{"compound": "gaseous P(iPr)3", "system": "name: triisopropylphosphine", "method": "binary-encounter-Bethe (BEB) theory on Hartree-Fock orbitals with an ωB97M-V threshold", "remark": "this method missed its lab check", "maximum total EI cross section [Å²]": 27.8}